First-principles data

formula	symmetry	case	functional	result
hexagonal Zr$_3$IrCu$_2$Al$_3$	P$\bar{6}$2m	at 12 GPa	r²SCAN	density of states within about 0.2 eV of the Fermi level 0.700 states/eV per atom
orthorhombic Mg$_2$CdY$_3$Cu$_3$	Amm2	-0.75% biaxial strain in the (001) plane	r²SCAN	density of states within about 0.2 eV of the Fermi level 0.747 states/eV per atom; energy relative to the unstrained cell 0.888 meV/atom; mean in-plane stress, positive in tension -0.815 GPa
V2CuGa	Ama2	-	WC	density of states within about 0.2 eV of the Fermi level 0.948 states/eV per atom
monoclinic Mg$_2$Cu$_2$Si$_3$	C2/m	-	GGA-PBEsol	density of states within about 0.2 eV of the Fermi level 0.282 states/eV per atom
tetragonal Ti$_2$Rh	I4/mmm	-1.5% uniaxial strain along [001]	r²SCAN	density of states within about 0.2 eV of the Fermi level 0.435 states/eV per atom; mean Fermi velocity 4.309 10⁵ m/s; energy relative to the unstrained cell 1.898 meV/atom; uniaxial stress, positive in tension -2.802 GPa
monoclinic Ru$_3$Ni$_7$	C2/m	-	r²SCAN	density of states within about 0.2 eV of the Fermi level 0.866 states/eV per atom; spin polarisation near the Fermi level -18.41 %; largest spin moment on one atom 1.779 μB
MnPtPd2	P4/mmm	-	optB88-vdW	density of states within about 0.2 eV of the Fermi level 1.005 states/eV per atom; mean Fermi velocity 3.336 10⁵ m/s; spin polarisation near the Fermi level 6.52 %; largest spin moment on one atom 3.686 μB
tetragonal CuNiO$_2$	I4$_1$22	-	LDA	density of states within about 0.2 eV of the Fermi level 0.677 states/eV per atom
tetragonal Mn$_2$Co$_5$Pt	P4mm	+1% biaxial strain in the (110) plane	r²SCAN	density of states within about 0.2 eV of the Fermi level 0.653 states/eV per atom; spin polarisation near the Fermi level -55.86 %; largest spin moment on one atom 3.670 μB
hexagonal Hf$_3$IrPdIn$_3$	P$\bar{6}$	-	optB88-vdW	density of states within about 0.2 eV of the Fermi level 0.413 states/eV per atom
hexagonal NbB$_2$	P6/mmm	on the lattice of CrB2	WC	density of states within about 0.2 eV of the Fermi level 0.227 states/eV per atom; mean Fermi velocity 10.79 10⁵ m/s
rhombohedral Ti$_3$NbC$_2$N$_2$	R3m	-4.5% uniaxial strain along [11-20], other dimensions held	BEEF-vdW	density of states within about 0.2 eV of the Fermi level 0.364 states/eV per atom